DFT results

When Fe13Ge3 in Pm-3m (+3% uniaxial strain along [111]) is calculated with MS1, the N(E) within ~0.4 eV of EF is 0.717 states/eV per atom, the spin polarization around the Fermi energy is -12.90 % and the maximum spin magnetic moment on a single atom is 2.492 μ_B.
When Hf4Se5S3 in Pm (Pm order with 50% unlike pairs) is calculated with optB86b-vdW (remark: doubtful: it includes the strain energy of another functional's geometry), the E_form is -1.49 eV/atom.
When C4H5BrClN3 in P-1 (1 GPa) is calculated with PBEsol+D3(BJ) (remark: doubtful), the CBM effective mass is 4.80 m_0.
When ordered MnS0.25Se0.75 in Amm2 (at the lattice parameters of Zn4SSe3) is calculated with r2SCAN, the nearest-neighbor distance averaged over all atoms is 2.397 Å and the average distance from the Mn site to its 4 nearest neighbors is 2.426 Å.
We ran HSE06 on NiO2Sb in C222_1 (ferromagnetic (100) planes stacked antiferromagnetically) and found that its magnetization M is 0.00 μB/atom.
When CoMo2Si2 in C2/m is calculated with PET-OMat-S (machine-learned potential), the Voigt–Reuss–Hill shear modulus is 83.49 GPa, the polycrystalline Young's modulus (Hill) is 222.3 GPa, the VRH Poisson's ratio is 0.331, the longitudinal wave velocity of the polycrystalline aggregate is 6.590 km s⁻¹, the polycrystalline transverse sound velocity is 3.310 km s⁻¹ and the θD from the mean sound velocity is 465.6 K.
When hafnium silicate in Cmmm (biaxial ε∥ = -2.4%, (010) plane) is calculated with HSE06 (remark: doubtful: two programs disagree under PBEsol), the strain energy Es is 33.04 meV/atom.
We ran r²SCAN+D3(BJ) on InSbSSe2 in P3m1 (-1% uniaxial strain along [11-20]) and found that its cell length a is 3.953 Å, its c-axis length is 9.413 Å, its mass density is 5.607 g/cm3, its nearest-neighbor distance averaged over all atoms is 2.711 Å, its min. Sb–1NN distance is 2.740 Å and its maximum first-shell bond length around antimony is 2.911 Å.
When C4H10Te in P1 is calculated with LDA, the hole conductivity effective mass (directional harmonic mean) is 3.506 m_0.
When As3Ga4InP2 in Imm2 (biaxial ε∥ = -1.5%, (001) plane) is calculated with PET-OMAD-S (machine-learned potential), the average volume per atom is 22.3 Å³/atom.
We ran HSE06 on GaIrSrTi in F-43m and found that its mass density is 9.262 g/cm3, its nearest-neighbor distance averaged over all atoms is 2.850 Å, its cell length a is 6.581 Å and its average distance from the Sr site to its 8 nearest neighbors is 2.850 Å.
When ordered Hf0.75Zr0.25O2 in P-4m2 (-3% biaxial strain parallel to (001), zero out-of-plane strain) is calculated with r2SCAN, the theoretical band gap Eg is 5.07 eV.